Ir3Mn2Ge2 [I4/mmm, no. 139] | r2SCAN | E_form: -0.21 eV/atom
MgSe [P6_3/mmc, no. 194] | r2SCAN | E_form: -1.43 eV/atom; vs lab value: MgSe (NaCl type (B1), Fm-3m): formation enthalpy -272 kJ/mol, or -1.41 eV/atom (298 K)